Computed values

| formula | symmetry | method | remark | ρ [g/cm³] |
|---|---|---|---|---|
| Ru<sub>6</sub>PbGe | No. 187 | DFT-PBE | doubtful | 12.17 |